Calculated properties

DFT (r2SCAN) predicts that SrTb₂O₄ [Pnma, no. 62] has an upper limit of the phonon spectrum of 623 cm⁻¹, a highest zone-center longitudinal optical phonon frequency of 623 cm⁻¹, a ⟨ωph⟩ of 274 cm⁻¹, an equivalent Debye temperature for the first phonon frequency moment of 525 K, a largest gap in the vibrational density of states (VDOS) of 41 cm⁻¹ and a zero-point energy of 50.9 meV per atom. DFT (r2SCAN) gives Ca₃PbH₂ [Cmcm, no. 63] an upper limit of the phonon spectrum of 1118 cm⁻¹, a highest zone-center longitudinal optical phonon frequency of 1118 cm⁻¹, a ⟨ωph⟩ of 414 cm⁻¹, an equivalent Debye temperature for the first phonon frequency moment of 795 K, a largest gap in the vibrational density of states (VDOS) of 620 cm⁻¹ and a zero-point energy of 77.0 meV per atom. r²SCAN+U gives NiTeO₄ [P2₁/c, no. 14] an upper limit of the phonon spectrum of 779 cm⁻¹, a highest zone-center longitudinal optical phonon frequency of 778 cm⁻¹, a ⟨ωph⟩ of 395 cm⁻¹, an equivalent Debye temperature for the first phonon frequency moment of 757 K, a largest gap in the vibrational density of states (VDOS) of 23 cm⁻¹ and a zero-point energy of 73.4 meV per atom. DFT (r2SCAN) predicts that ScSnF7 [P21/c] has an upper limit of the phonon spectrum of 671 cm⁻¹, a ⟨ωph⟩ of 297 cm⁻¹, an equivalent Debye temperature for the first phonon frequency moment of 570 K, a largest gap in the vibrational density of states (VDOS) of 14 cm⁻¹, a zero-point energy of 55.3 meV per atom and a specific heat at constant volume at 298 K of 0.623 J/g·K. r²SCAN+rVV10 predicts that BPSe₄ [I222, no. 23] has an upper limit of the phonon spectrum of 661 cm⁻¹, a highest zone-center longitudinal optical phonon frequency of 661 cm⁻¹, a ⟨ωph⟩ of 252 cm⁻¹, an equivalent Debye temperature for the first phonon frequency moment of 484 K, a largest gap in the vibrational density of states (VDOS) of 134 cm⁻¹ and a zero-point energy of 46.9 meV per atom. r²SCAN+U predicts that CoTi(PO₄)₂ [P1̄, no. 2] has an upper limit of the phonon spectrum of 1296 cm⁻¹, a highest zone-center longitudinal optical phonon frequency of 1294 cm⁻¹, a ⟨ωph⟩ of 495 cm⁻¹, an equivalent Debye temperature for the first phonon frequency moment of 950 K, a largest gap in the vibrational density of states (VDOS) of 190 cm⁻¹ and a zero-point energy of 92.1 meV per atom. r²SCAN+rVV10 gives C₆H₁₈Cl₄MnN₂ [P2₁/c, no. 14] (remark: has imaginary modes) an upper limit of the phonon spectrum of 3290 cm⁻¹ and a highest zone-center longitudinal optical phonon frequency of 3290 cm⁻¹. DFT (r2SCAN) gives Ga5As3S3 [Pmm2] an upper limit of the phonon spectrum of 432 cm⁻¹, a highest zone-center longitudinal optical phonon frequency of 432 cm⁻¹, a ⟨ωph⟩ of 200 cm⁻¹, an equivalent Debye temperature for the first phonon frequency moment of 384 K, a largest gap in the vibrational density of states (VDOS) of 19 cm⁻¹ and a zero-point energy of 37.2 meV per atom. DFT (r2SCAN) gives AlGeO₃ [P3̄1m, no. 162] an upper limit of the phonon spectrum of 855 cm⁻¹, a highest zone-center longitudinal optical phonon frequency of 855 cm⁻¹, a ⟨ωph⟩ of 455 cm⁻¹, an equivalent Debye temperature for the first phonon frequency moment of 874 K, a largest gap in the vibrational density of states (VDOS) of 57 cm⁻¹ and a zero-point energy of 84.7 meV per atom. DFT (r2SCAN) gives phosgenite-type lead bromocarbonate an upper limit of the phonon spectrum of 1565 cm⁻¹, a highest zone-center longitudinal optical phonon frequency of 1565 cm⁻¹, a ⟨ωph⟩ of 336 cm⁻¹, an equivalent Debye temperature for the first phonon frequency moment of 645 K, a largest gap in the vibrational density of states (VDOS) of 312 cm⁻¹ and a zero-point energy of 62.5 meV per atom. r²SCAN+rVV10 predicts that potassium tetrabromoplatinate (K₂PtBr₄) [P4/mmm, no. 123] has an upper limit of the phonon spectrum of 233 cm⁻¹, a highest zone-center longitudinal optical phonon frequency of 233 cm⁻¹, a ⟨ωph⟩ of 112 cm⁻¹, an equivalent Debye temperature for the first phonon frequency moment of 214 K, a largest gap in the vibrational density of states (VDOS) of 29 cm⁻¹ and a zero-point energy of 20.7 meV per atom. r²SCAN+rVV10 gives indium monoselenide (InSe) [C2/m, no. 12] an upper limit of the phonon spectrum of 231 cm⁻¹, a ⟨ωph⟩ of 125 cm⁻¹, an equivalent Debye temperature for the first phonon frequency moment of 240 K, a largest gap in the vibrational density of states (VDOS) of 11 cm⁻¹, a zero-point energy of 23.3 meV per atom and a specific heat at constant volume at 298 K of 0.248 J/g·K. As measured, InSe (hexagonal) has a Debye temperature of 190 K. DFT (r2SCAN) gives Mg₂ZnF₆ [P3̄m1, no. 164] an upper limit of the phonon spectrum of 593 cm⁻¹, a highest zone-center longitudinal optical phonon frequency of 593 cm⁻¹, a ⟨ωph⟩ of 305 cm⁻¹, an equivalent Debye temperature for the first phonon frequency moment of 585 K, a largest gap in the vibrational density of states (VDOS) of 0 cm⁻¹ and a zero-point energy of 56.7 meV per atom. r²SCAN+rVV10 predicts that In(SeO₃)Cl [Pbca, no. 61] has an upper limit of the phonon spectrum of 892 cm⁻¹, a highest zone-center longitudinal optical phonon frequency of 892 cm⁻¹, a ⟨ωph⟩ of 314 cm⁻¹, an equivalent Debye temperature for the first phonon frequency moment of 602 K, a largest gap in the vibrational density of states (VDOS) of 86 cm⁻¹ and a zero-point energy of 58.3 meV per atom. DFT (r2SCAN) gives SmBi₂O₄Cl [P4/mmm, no. 123] an upper limit of the phonon spectrum of 575 cm⁻¹, a ⟨ωph⟩ of 255 cm⁻¹, an equivalent Debye temperature for the first phonon frequency moment of 488 K, a largest gap in the vibrational density of states (VDOS) of 0 cm⁻¹, a zero-point energy of 47.3 meV per atom and a specific heat at constant volume at 298 K of 0.256 J/g·K. DFT (r2SCAN) gives Zr2TaC2 [C2/c] an upper limit of the phonon spectrum of 655 cm⁻¹, a ⟨ωph⟩ of 335 cm⁻¹, an equivalent Debye temperature for the first phonon frequency moment of 643 K, a largest gap in the vibrational density of states (VDOS) of 239 cm⁻¹, a zero-point energy of 62.3 meV per atom and a specific heat at constant volume at 298 K of 0.252 J/g·K. r²SCAN+rVV10 predicts that CsErZnTe₃ [Cmcm, no. 63] has an upper limit of the phonon spectrum of 199 cm⁻¹, a highest zone-center longitudinal optical phonon frequency of 199 cm⁻¹, a ⟨ωph⟩ of 96 cm⁻¹, an equivalent Debye temperature for the first phonon frequency moment of 185 K, a largest gap in the vibrational density of states (VDOS) of 0 cm⁻¹ and a zero-point energy of 17.9 meV per atom. r²SCAN+U gives Mn₃CrO₈ [P6₃mc, no. 186] an upper limit of the phonon spectrum of 715 cm⁻¹, a ⟨ωph⟩ of 433 cm⁻¹, an equivalent Debye temperature for the first phonon frequency moment of 830 K, a largest gap in the vibrational density of states (VDOS) of 0 cm⁻¹, a zero-point energy of 80.5 meV per atom and a specific heat at constant volume at 298 K of 0.602 J/g·K. DFT (r2SCAN) predicts that EuBi₂O₄Br [P4/mmm, no. 123] has an upper limit of the phonon spectrum of 565 cm⁻¹, a ⟨ωph⟩ of 245 cm⁻¹, an equivalent Debye temperature for the first phonon frequency moment of 470 K, a largest gap in the vibrational density of states (VDOS) of 30 cm⁻¹, a zero-point energy of 45.6 meV per atom and a specific heat at constant volume at 298 K of 0.242 J/g·K. r²SCAN+rVV10 predicts that CrGeS₃ [P2₁/m, no. 11] (remark: may be too low, without LO-TO splitting) has an upper limit of the phonon spectrum of 361 cm⁻¹. DFT (r2SCAN) predicts that DyCo₂Si₂ [I4/mmm, no. 139] has an upper limit of the phonon spectrum of 416 cm⁻¹, a ⟨ωph⟩ of 258 cm⁻¹, an equivalent Debye temperature for the first phonon frequency moment of 496 K, a largest gap in the vibrational density of states (VDOS) of 92 cm⁻¹, a zero-point energy of 48.0 meV per atom and a specific heat at constant volume at 298 K of 0.320 J/g·K. DFT (r2SCAN) gives potassium beryllium oxalate (K₂Be(C₂O₄)₂) [Pnma, no. 62] an upper limit of the phonon spectrum of 1784 cm⁻¹, a highest zone-center longitudinal optical phonon frequency of 1784 cm⁻¹, a ⟨ωph⟩ of 594 cm⁻¹, an equivalent Debye temperature for the first phonon frequency moment of 1140 K, a largest gap in the vibrational density of states (VDOS) of 304 cm⁻¹ and a zero-point energy of 110.5 meV per atom. r²SCAN+rVV10 gives antimony sulfide (Sb₂S₃) [C2/m, no. 12] an upper limit of the phonon spectrum of 352 cm⁻¹, a highest zone-center longitudinal optical phonon frequency of 352 cm⁻¹, a ⟨ωph⟩ of 172 cm⁻¹, an equivalent Debye temperature for the first phonon frequency moment of 330 K, a largest gap in the vibrational density of states (VDOS) of 0 cm⁻¹ and a zero-point energy of 32.0 meV per atom. Experimentally, Sb2S3 (phase not stated) has a Debye temperature of 310 K (80 K). r²SCAN+U gives MgMnF₄ [P2₁/c, no. 14] an upper limit of the phonon spectrum of 577 cm⁻¹, a highest zone-center longitudinal optical phonon frequency of 577 cm⁻¹, a ⟨ωph⟩ of 282 cm⁻¹, an equivalent Debye temperature for the first phonon frequency moment of 541 K, a largest gap in the vibrational density of states (VDOS) of 0 cm⁻¹ and a zero-point energy of 52.4 meV per atom. r²SCAN+rVV10 predicts that YPSe3S [P-1] has an upper limit of the phonon spectrum of 533 cm⁻¹, a highest zone-center longitudinal optical phonon frequency of 530 cm⁻¹, a ⟨ωph⟩ of 197 cm⁻¹, an equivalent Debye temperature for the first phonon frequency moment of 378 K, a largest gap in the vibrational density of states (VDOS) of 138 cm⁻¹ and a zero-point energy of 36.6 meV per atom. r²SCAN+rVV10 gives sulvanite Cu₃NbTe₄ [P4̄3m, no. 215] an upper limit of the phonon spectrum of 269 cm⁻¹, a highest zone-center longitudinal optical phonon frequency of 266 cm⁻¹, a ⟨ωph⟩ of 139 cm⁻¹, an equivalent Debye temperature for the first phonon frequency moment of 266 K, a largest gap in the vibrational density of states (VDOS) of 70 cm⁻¹ and a zero-point energy of 25.8 meV per atom. DFT (r2SCAN) gives CaTi₅O₁₁ [Pnma, no. 62] an upper limit of the phonon spectrum of 922 cm⁻¹, a highest zone-center longitudinal optical phonon frequency of 922 cm⁻¹, a ⟨ωph⟩ of 383 cm⁻¹, an equivalent Debye temperature for the first phonon frequency moment of 735 K, a largest gap in the vibrational density of states (VDOS) of 0 cm⁻¹ and a zero-point energy of 71.2 meV per atom. DFT (r2SCAN) gives TaMnCoGa [F4̄3m, no. 216] (remark: may be too low, without LO-TO splitting) an upper limit of the phonon spectrum of 325 cm⁻¹. DFT (r2SCAN) gives scandium niobate (ScNbO₄) [C2/m, no. 12] an upper limit of the phonon spectrum of 997 cm⁻¹, a highest zone-center longitudinal optical phonon frequency of 997 cm⁻¹, a ⟨ωph⟩ of 378 cm⁻¹, an equivalent Debye temperature for the first phonon frequency moment of 726 K, a largest gap in the vibrational density of states (VDOS) of 0 cm⁻¹ and a zero-point energy of 70.4 meV per atom. DFT (r2SCAN) gives Cu₂C₃S₃ [P1̄, no. 2] an upper limit of the phonon spectrum of 1500 cm⁻¹, a ⟨ωph⟩ of 461 cm⁻¹, an equivalent Debye temperature for the first phonon frequency moment of 884 K, a largest gap in the vibrational density of states (VDOS) of 219 cm⁻¹, a zero-point energy of 85.7 meV per atom and a specific heat at constant volume at 298 K of 0.534 J/g·K. DFT (r2SCAN) predicts that CuMnCr4S8 [F-43m] has an upper limit of the phonon spectrum of 379 cm⁻¹, a ⟨ωph⟩ of 238 cm⁻¹, an equivalent Debye temperature for the first phonon frequency moment of 456 K, a largest gap in the vibrational density of states (VDOS) of 12 cm⁻¹, a zero-point energy of 44.2 meV per atom and a specific heat at constant volume at 298 K of 0.531 J/g·K. DFT (r2SCAN) predicts that SrPbGeO₄ [P2₁2₁2₁, no. 19] has an upper limit of the phonon spectrum of 799 cm⁻¹, a highest zone-center longitudinal optical phonon frequency of 799 cm⁻¹, a ⟨ωph⟩ of 305 cm⁻¹, an equivalent Debye temperature for the first phonon frequency moment of 584 K, a largest gap in the vibrational density of states (VDOS) of 206 cm⁻¹ and a zero-point energy of 56.7 meV per atom.